First-principles data

An O atom (bonded to 1 In and 2 Ga; 3.50 Å from the defect) at an O vacancy holding two H (charge 0; as two H on metals; the missing O was bonded to 1 In, 1 Ga and 2 Zn; nearest metals Ga at 1.9 Å, Zn at 2.2 Å, In at 2.4 Å, Zn at 2.5 Å and Ga at 3.5 Å) in non-crystalline InGaZnO4 formed by cooling at 3 kelvin per picosecond was studied in DFT (r2SCAN) (remark: not checked against measurements; a learned potential made the glass; with the core hole its sign may differ), where its O 1s BE shift (initial state only) vs. mean O BE of the defect-free film equals 0.14 eV and its O 1s binding energy shift without final-state effects, relative to the same atom in the absence of the defect equals 0.08 eV.